According to r²SCAN+rVV10, a free-standing (111) film of 5 cation layers cut from polar orthorhombic (Pca21) HfO2 (polar axis c, 1×2 cell, with 1 × (O²⁻ added on the positive face and O²⁻ taken off on the negative face) per 90 Å² cell) (remark: not checked against measurements; the k-mesh can miss a band edge) has a surface ionization energy at the positive end of the polarization of 6.96 eV, an ionisation energy at the polarisation's negative face of 6.71 eV, an electron affinity of the positive polar surface of 2.50 eV, a χ (P⁻ surface) of 2.26 eV and a calculated band gap (counting any surface states) of 4.45 eV.
According to one-shot HSE06 on r²SCAN+rVV10 orbitals and geometries, a wurtzite GaN (101̄0) slab model (space group P63mc, 6 cation layers, no substrate) (2×1 cell, with 1 NH3 taken up on each face per 33 Å² cell) (remark: this method missed its lab check; sensitive to the arrangement of H; the k-mesh can miss a band edge) has an E_vac − E_VBM(bulk) averaged over both surfaces of 5.94 eV.
According to one-shot HSE06 on r²SCAN+rVV10 orbitals and geometries, an isolated slab with 8 metal-atom layers built from bulk P21/c ZrO₂ in the (1̄01) orientation (with 2 H2O taken up on each face per 35 Å² cell) (remark: not checked against measurements; sensitive to the arrangement of H; the k-mesh can miss a band edge) has an ionisation energy I (mean of top and bottom faces) of 7.35 eV, a mean of the top- and bottom-surface EAs of 1.94 eV and a calculated band gap (counting any surface states) of 5.41 eV.
At the r²SCAN+rVV10 level, an isolated slab with 8 metal-atom layers built from bulk P21/c Hf₀.₅Zr₀.₅O₂ in the (011) orientation (Hf and Zr in alternate planes, with 2 × (O replaced by 2 F) on each face per 38 Å² cell) (remark: the same calculation in HSE06 missed its lab check; the k-mesh can miss a band edge) shows an E_vac − E_VBM(bulk) averaged over both surfaces of 9.66 eV.
At the r²SCAN+rVV10 level, a wurtzite AlN (101̄0) slab model (space group P63mc, 6 cation layers, no substrate) (at +2% biaxial strain, bare) (remark: the same calculation in HSE06 missed its lab check; the k-mesh can miss a band edge) shows an E_vac − E_VBM(bulk) averaged over both surfaces of 6.40 eV.
At the one-shot HSE06 on r²SCAN+rVV10 orbitals and geometries level, anatase TiO₂ (112) (bulk I41/amd, free-standing slab, 6 cation layers) (with 1 × (O replaced by 2 Cl) on each face per 29 Å² cell) (remark: this method missed its lab check; the k-mesh can miss a band edge) shows an E_vac − E_VBM(bulk) averaged over both surfaces of 9.51 eV.
At the r²SCAN+rVV10 level, a wurtzite ZnO (101̄0) slab model (space group P63mc, 3 cation layers, no substrate) (bare) (remark: the same calculation in HSE06 missed its lab check; the k-mesh can miss a band edge) shows an E_vac − E_VBM(bulk) averaged over both surfaces of 6.38 eV.
At the one-shot HSE06 on r²SCAN+rVV10 orbitals and geometries level, an unsupported 6-cation-layer (100) slab cleaved from ferroelectric o-Hf₀.₅Zr₀.₅O₂ (Pca21) (polar axis c, Hf and Zr in alternate planes, 1×2 cell, bare, doped with 1 Sr for Hf and 1 O vacancy per 51 Å² cell, dopants in the second cation layer at the face with the lower vacuum level before doping) (remark: not checked against measurements; includes a lasting rearrangement of the host; the k-mesh can miss a band edge) shows an ionisation energy (face with the higher vacuum level before doping) of 8.36 eV, an ionisation energy (face with the lower vacuum level before doping) of 7.84 eV, an electron affinity (face with the higher vacuum level before doping) of 3.13 eV, an electron affinity (face with the lower vacuum level before doping) of 2.61 eV and a calculated band gap (counting any surface states) of 5.23 eV.
According to r²SCAN+rVV10, a free-standing (101)-cut membrane of rutile-structured GeO₂ (P42/mnm) comprising 7 cationic layers (bare) (remark: the same calculation in HSE06 missed its lab check; the k-mesh can miss a band edge) has an E_vac − E_VBM(bulk) averaged over both surfaces of 7.75 eV.
At the r²SCAN+rVV10 level, a substrate-free (2̄01) film of beta-Ga₂O₃ (C2/m) made up of 10 cationic layers (indexed on a 12.2 × 3.0 × 5.8 Å cell, bare) (remark: the same calculation in HSE06 missed its lab check; the k-mesh can miss a band edge) shows an E_vac − E_VBM(bulk) averaged over both surfaces of 8.37 eV.
According to r²SCAN+rVV10, a free-standing α-Al₂O₃(011̄2) thin film (corundum, R3̄c, 6 cation layers) (indexed on a 4.8 × 4.8 × 13.0 Å cell, bare) (remark: not checked against measurements; the k-mesh can miss a band edge) has an ionisation energy I (mean of top and bottom faces) of 6.56 eV, a mean of the top- and bottom-surface EAs of 1.79 eV and a calculated band gap (counting any surface states) of 4.77 eV.